Simulation summary

Task: estimate the r2SCAN on HSE06 geometries result for Bi on Si's site in β-Si3N4 in P63/m (charge 0, spin 1/2, about Cs symmetry, nucleus: N with 2 Si at 1.70 Å and 1 Bi at 2.09 Å, 3.32 Å from the atom with the most spin) (remark: this charge is never the stable one; in a test radical the isotropic part was over 25% off the all-electron value).
Answer: a_iso(¹⁴N) 36.7 MHz and dipolar hyperfine coupling T of ¹⁴N (A∥ = A_iso + 2T) 4.86 MHz

Task: estimate the G₀W₀@r2SCAN + r2SCAN+rVV10 relaxation energies result for bismuth substituting for aluminum in AlSb (remark: spin-orbit coupling matters here, and is left out; not converged with the cell's size; not checked against measurements).
Answer: (+/0) charge transition level above the VBM 0.76 eV